Calculated properties

[r2SCAN] monoclinic Y6SiS5 (space group No. 12): 11 component of the elastic stiffness tensor in Voigt notation = 162 GPa, 12 component of the elastic stiffness tensor in Voigt notation = 46.6 GPa, 13 component of the elastic stiffness tensor in Voigt notation = 63.5 GPa, 22 component of the elastic stiffness tensor in Voigt notation = 160 GPa, 23 component of the elastic stiffness tensor in Voigt notation = 64.3 GPa, 33 component of the elastic stiffness tensor in Voigt notation = 143 GPa
[r²SCAN+rVV10] MnHfTe4 (space group P2/m): 11 component of the elastic stiffness tensor in Voigt notation = 68.8 GPa, 12 component of the elastic stiffness tensor in Voigt notation = 17.1 GPa, 13 component of the elastic stiffness tensor in Voigt notation = 20.2 GPa, 22 component of the elastic stiffness tensor in Voigt notation = 74.3 GPa, 23 component of the elastic stiffness tensor in Voigt notation = 19.9 GPa, 33 component of the elastic stiffness tensor in Voigt notation = 30.1 GPa
[r2SCAN] orthorhombic Ca3Zn8Al3 (space group No. 71): 44 component of the elastic stiffness tensor in Voigt notation = 40.0 GPa, 55 component of the elastic stiffness tensor in Voigt notation = 40.6 GPa, 66 component of the elastic stiffness tensor in Voigt notation = 52.8 GPa
[r2SCAN] monoclinic La2MoMnSi2C (space group No. 8): 44 component of the elastic stiffness tensor in Voigt notation = 74.5 GPa, 55 component of the elastic stiffness tensor in Voigt notation = 29.5 GPa, 66 component of the elastic stiffness tensor in Voigt notation = 56.1 GPa, 15 component of the elastic stiffness tensor in Voigt notation = -9.5 GPa, 25 component of the elastic stiffness tensor in Voigt notation = -5.4 GPa, 35 component of the elastic stiffness tensor in Voigt notation = -35.6 GPa
[r2SCAN] orthorhombic Y2RhIrSi4 (space group No. 38): 44 component of the elastic stiffness tensor in Voigt notation = 57.0 GPa, 55 component of the elastic stiffness tensor in Voigt notation = 45.6 GPa, 66 component of the elastic stiffness tensor in Voigt notation = 32.6 GPa
[r²SCAN+rVV10] BaYCuTe3 (space group P21/m): 46 component of the elastic stiffness tensor in Voigt notation = 0.3 GPa
[r2SCAN] Ti2Rh2SbAs (space group Pm): 11 component of the elastic stiffness tensor in Voigt notation = 255 GPa, 12 component of the elastic stiffness tensor in Voigt notation = 114 GPa, 13 component of the elastic stiffness tensor in Voigt notation = 114 GPa, 22 component of the elastic stiffness tensor in Voigt notation = 248 GPa, 23 component of the elastic stiffness tensor in Voigt notation = 122 GPa, 33 component of the elastic stiffness tensor in Voigt notation = 247 GPa
[r2SCAN] Ca2MgAg3 (space group P63/mmc): 11 component of the elastic stiffness tensor in Voigt notation = 86.3 GPa, 12 component of the elastic stiffness tensor in Voigt notation = 35.4 GPa, 13 component of the elastic stiffness tensor in Voigt notation = 32.4 GPa, 33 component of the elastic stiffness tensor in Voigt notation = 81.6 GPa, 44 component of the elastic stiffness tensor in Voigt notation = 14.8 GPa
[r2SCAN] rhombohedral La2Ni16Al (space group No. 160): 11 component of the elastic stiffness tensor in Voigt notation = 254 GPa, 12 component of the elastic stiffness tensor in Voigt notation = 113 GPa, 13 component of the elastic stiffness tensor in Voigt notation = 92.2 GPa, 33 component of the elastic stiffness tensor in Voigt notation = 281 GPa, 44 component of the elastic stiffness tensor in Voigt notation = 64.3 GPa, 14 component of the elastic stiffness tensor in Voigt notation = -3.9 GPa
[r²SCAN+U] monoclinic YFeF5 (space group No. 15): 44 component of the elastic stiffness tensor in Voigt notation = 34.4 GPa, 55 component of the elastic stiffness tensor in Voigt notation = 62.9 GPa, 66 component of the elastic stiffness tensor in Voigt notation = 18.3 GPa, 15 component of the elastic stiffness tensor in Voigt notation = 68.8 GPa, 25 component of the elastic stiffness tensor in Voigt notation = -20.4 GPa, 35 component of the elastic stiffness tensor in Voigt notation = -18.4 GPa
[r²SCAN+rVV10] orthorhombic Sc2BiTe (space group No. 57): 44 component of the elastic stiffness tensor in Voigt notation = 61.3 GPa, 55 component of the elastic stiffness tensor in Voigt notation = 60.7 GPa, 66 component of the elastic stiffness tensor in Voigt notation = 31.3 GPa
[r²SCAN+rVV10] monoclinic Ba2GeTe2S2 (space group No. 11): 46 component of the elastic stiffness tensor in Voigt notation = -1.6 GPa
[r2SCAN] Ta12O29 (space group C2/m): 46 component of the elastic stiffness tensor in Voigt notation = 0.4 GPa
[r²SCAN+rVV10] Bi2SnTe4 (space group R-3m): 11 component of the elastic stiffness tensor in Voigt notation = 73.3 GPa, 12 component of the elastic stiffness tensor in Voigt notation = 18.1 GPa, 13 component of the elastic stiffness tensor in Voigt notation = 20.3 GPa, 33 component of the elastic stiffness tensor in Voigt notation = 36.2 GPa, 44 component of the elastic stiffness tensor in Voigt notation = 25.2 GPa, 14 component of the elastic stiffness tensor in Voigt notation = 12.8 GPa
[r2SCAN] monoclinic ZrMnZn11 (space group No. 12): 44 component of the elastic stiffness tensor in Voigt notation = 90.1 GPa, 55 component of the elastic stiffness tensor in Voigt notation = 71.6 GPa, 66 component of the elastic stiffness tensor in Voigt notation = 68.3 GPa, 15 component of the elastic stiffness tensor in Voigt notation = -2.6 GPa, 25 component of the elastic stiffness tensor in Voigt notation = -3.7 GPa, 35 component of the elastic stiffness tensor in Voigt notation = 4.3 GPa
[r²SCAN+rVV10] monoclinic InBr3 (space group No. 12): 46 component of the elastic stiffness tensor in Voigt notation = -1.5 GPa
[r2SCAN] triclinic PrMoO4Br (space group No. 2): 45 component of the elastic stiffness tensor in Voigt notation = -0.8 GPa, 46 component of the elastic stiffness tensor in Voigt notation = 0.0 GPa, 56 component of the elastic stiffness tensor in Voigt notation = 1.3 GPa
[r2SCAN] rhombohedral Sc4Pt2Ag (space group No. 166): 11 component of the elastic stiffness tensor in Voigt notation = 147 GPa, 12 component of the elastic stiffness tensor in Voigt notation = 102 GPa, 13 component of the elastic stiffness tensor in Voigt notation = 82.1 GPa, 33 component of the elastic stiffness tensor in Voigt notation = 158 GPa, 44 component of the elastic stiffness tensor in Voigt notation = 39.4 GPa, 14 component of the elastic stiffness tensor in Voigt notation = -1.5 GPa
[r2SCAN] monoclinic Ba2CuAu2 (space group No. 12): 44 component of the elastic stiffness tensor in Voigt notation = 17.4 GPa, 55 component of the elastic stiffness tensor in Voigt notation = 16.7 GPa, 66 component of the elastic stiffness tensor in Voigt notation = 15.9 GPa, 15 component of the elastic stiffness tensor in Voigt notation = -5.5 GPa, 25 component of the elastic stiffness tensor in Voigt notation = -1.7 GPa, 35 component of the elastic stiffness tensor in Voigt notation = -4.2 GPa
[r2SCAN] tetragonal La2Pd5Si2 (space group No. 123): 11 component of the elastic stiffness tensor in Voigt notation = 156 GPa, 12 component of the elastic stiffness tensor in Voigt notation = 94.3 GPa, 13 component of the elastic stiffness tensor in Voigt notation = 103 GPa, 33 component of the elastic stiffness tensor in Voigt notation = 171 GPa, 44 component of the elastic stiffness tensor in Voigt notation = 56.1 GPa, 66 component of the elastic stiffness tensor in Voigt notation = 42.0 GPa
[r2SCAN] orthorhombic CaC2 (space group No. 71): 44 component of the elastic stiffness tensor in Voigt notation = 16.4 GPa, 55 component of the elastic stiffness tensor in Voigt notation = 26.8 GPa, 66 component of the elastic stiffness tensor in Voigt notation = 2.9 GPa
[r²SCAN+rVV10] triclinic C12H22N2O2S2 (space group No. 2): 11 component of the elastic stiffness tensor in Voigt notation = 23.8 GPa, 12 component of the elastic stiffness tensor in Voigt notation = 10.0 GPa, 13 component of the elastic stiffness tensor in Voigt notation = 7.1 GPa, 22 component of the elastic stiffness tensor in Voigt notation = 18.7 GPa, 23 component of the elastic stiffness tensor in Voigt notation = 6.0 GPa, 33 component of the elastic stiffness tensor in Voigt notation = 49.3 GPa
[r2SCAN] La2Pt6Si (space group P-3m1): 11 component of the elastic stiffness tensor in Voigt notation = 251 GPa, 12 component of the elastic stiffness tensor in Voigt notation = 118 GPa, 13 component of the elastic stiffness tensor in Voigt notation = 116 GPa, 33 component of the elastic stiffness tensor in Voigt notation = 223 GPa, 44 component of the elastic stiffness tensor in Voigt notation = 35.3 GPa, 14 component of the elastic stiffness tensor in Voigt notation = 11.3 GPa
[r²SCAN+rVV10] triclinic TeSO5 (space group No. 2): 24 component of the elastic stiffness tensor in Voigt notation = 2.1 GPa, 25 component of the elastic stiffness tensor in Voigt notation = -10.0 GPa, 26 component of the elastic stiffness tensor in Voigt notation = 9.9 GPa, 34 component of the elastic stiffness tensor in Voigt notation = 9.7 GPa, 35 component of the elastic stiffness tensor in Voigt notation = -16.1 GPa, 36 component of the elastic stiffness tensor in Voigt notation = -0.1 GPa
[r2SCAN] tetragonal Y4CoAg3 (space group No. 123): 11 component of the elastic stiffness tensor in Voigt notation = 110 GPa, 12 component of the elastic stiffness tensor in Voigt notation = 47.5 GPa, 13 component of the elastic stiffness tensor in Voigt notation = 56.9 GPa, 33 component of the elastic stiffness tensor in Voigt notation = 108 GPa, 44 component of the elastic stiffness tensor in Voigt notation = 35.6 GPa, 66 component of the elastic stiffness tensor in Voigt notation = 34.6 GPa
[r2SCAN] orthorhombic Ga2MoO4(SeO3)2 (space group No. 62): 44 component of the elastic stiffness tensor in Voigt notation = 45.8 GPa, 55 component of the elastic stiffness tensor in Voigt notation = 17.7 GPa, 66 component of the elastic stiffness tensor in Voigt notation = 42.0 GPa
[r2SCAN] orthorhombic Sr2GaTiS5 (space group No. 36): 11 component of the elastic stiffness tensor in Voigt notation = 122 GPa, 12 component of the elastic stiffness tensor in Voigt notation = 29.2 GPa, 13 component of the elastic stiffness tensor in Voigt notation = 33.3 GPa, 22 component of the elastic stiffness tensor in Voigt notation = 76.5 GPa, 23 component of the elastic stiffness tensor in Voigt notation = 39.5 GPa, 33 component of the elastic stiffness tensor in Voigt notation = 77.4 GPa
[r2SCAN] monoclinic Y3CuZn3 (space group No. 12): 44 component of the elastic stiffness tensor in Voigt notation = 42.5 GPa, 55 component of the elastic stiffness tensor in Voigt notation = 22.9 GPa, 66 component of the elastic stiffness tensor in Voigt notation = 25.6 GPa, 15 component of the elastic stiffness tensor in Voigt notation = 5.5 GPa, 25 component of the elastic stiffness tensor in Voigt notation = 1.8 GPa, 35 component of the elastic stiffness tensor in Voigt notation = -4.8 GPa
[r2SCAN] tetragonal TiMoCu (space group No. 129): 11 component of the elastic stiffness tensor in Voigt notation = 308 GPa, 12 component of the elastic stiffness tensor in Voigt notation = 136 GPa, 13 component of the elastic stiffness tensor in Voigt notation = 114 GPa, 33 component of the elastic stiffness tensor in Voigt notation = 307 GPa, 44 component of the elastic stiffness tensor in Voigt notation = 78.8 GPa, 66 component of the elastic stiffness tensor in Voigt notation = 93.2 GPa
[r2SCAN] orthorhombic PtCu2Au (space group No. 65): 44 component of the elastic stiffness tensor in Voigt notation = 89.8 GPa, 55 component of the elastic stiffness tensor in Voigt notation = 55.4 GPa, 66 component of the elastic stiffness tensor in Voigt notation = 88.7 GPa
[r2SCAN] Sc4As3Te (space group P63/mmc): 11 component of the elastic stiffness tensor in Voigt notation = 156 GPa, 12 component of the elastic stiffness tensor in Voigt notation = 47.9 GPa, 13 component of the elastic stiffness tensor in Voigt notation = 54.9 GPa, 33 component of the elastic stiffness tensor in Voigt notation = 142 GPa, 44 component of the elastic stiffness tensor in Voigt notation = 68.7 GPa
[r2SCAN] orthorhombic Ca3Pt2Ge3 (space group No. 63): 11 component of the elastic stiffness tensor in Voigt notation = 148 GPa, 12 component of the elastic stiffness tensor in Voigt notation = 50.8 GPa, 13 component of the elastic stiffness tensor in Voigt notation = 55.1 GPa, 22 component of the elastic stiffness tensor in Voigt notation = 109 GPa, 23 component of the elastic stiffness tensor in Voigt notation = 47.3 GPa, 33 component of the elastic stiffness tensor in Voigt notation = 128 GPa